Computed values

Task: estimate the B3LYP-D4/C-PCM with no outer waters result for the aqueous [MoO3(C6H4O2)]²⁻ ion (distorted trigonal bipyramidal, singlet, ligand bound by 2 phenolic O; ligand, in any protonation state: catecholate).
Answer: shortest bond length from Mo to the ligand's phenolic O 2.066 Å, longest bond length from Mo to the ligand's phenolic O 2.155 Å, shortest bond length from Mo to oxo 1.751 Å and longest bond length from Mo to oxo 1.757 Å